{"formula": "SiO2", "case": "(100) film, about 8 Å thick, with Se for the outermost O", "xc": "DFT (r2SCAN)", "remark": "doubtful", "electron work function [eV]": 3.45}
{"formula": "LiMg7", "sg": "P-6m2", "case": "under +0.5% of biaxial strain in the (0001) plane", "xc": "DFT (LDA)", "electronic DOS in a window of about ±0.4 eV centered on the Fermi energy [states/eV per atom]": 0.391}
{"formula": "fluorite-type CoSi2", "sg": "Fm-3m", "case": "(111) surface, 12.3 Å film", "xc": "DFT (LDA)", "remark": "doubtful: it includes the strain energy of another functional's geometry", "surface energy γ [J/m2]": 1.78}
{"formula": "CsSbO₂", "sg": "C2/c", "xc": "BLYP+D3", "remark": "doubtful: it relaxed to a cell whose proportions differ from the given one's by over 8%", "enthalpy of formation [eV per atom]": -1.68}
{"formula": "Li3InGa", "sg": "R3m", "xc": "PET-OMAD-S (machine-learned potential)", "enthalpy of formation [eV per atom]": -0.32}
{"formula": "InGaSeTe", "sg": "R3m", "case": "atomically thin sheet, 2 layers", "xc": "PBE+D3(BJ)", "CBM effective mass [m0]": 0.12}
{"formula": "YSc₂N₃", "sg": "P3̄m1", "xc": "SevenNet-0 (machine-learned potential)", "single-crystal elastic constant C44 [GPa]": 105.0}
{"formula": "B₃BiAsSb", "sg": "P3m1", "case": "Si substitutional on As (SiAs), 1 in 4", "xc": "DFT (PBEsol)", "calculated largest spacing between adjacent energy levels near the Fermi level [eV]": 0.461, "calculated highest occupied to lowest unoccupied eigenvalue gap [eV]": 0.000}